{"compound": "CuTe2I", "space_group": "P2_1/c", "system": "+6.75% [001]/[010] shear strain", "method": "PBEsol+D3(BJ)", "calculated band gap [eV]": 0.64, "lab value": "unstrained CuTe2I (P21/c): optical gap 1.2 eV (single crystal, 298 K, spectral reflectance)"}